Task: estimate the HISS result for WTiO5 (Cm, No. 8).
Answer: calculated band gap 3.42 eV

Task: estimate the r²SCAN result for the (100) surface of LaYBi (P4/nmm) (4.6 Å film).
Answer: vacuum work function 2.96 eV

Task: estimate the r2SCAN+SOC result for the (001) face of Sc3GeTe2 (Fddd, No. 70) (slab thickness = 12.0 Å).
Answer: vacuum work function 3.69 eV

Task: estimate the HSE06 result for a (110) film of CaSnO3 (about 12 Å thick (on the ordered crystal's own axes), with Pb for the outermost Ca).
Answer: ionization potential (IP) 6.63 eV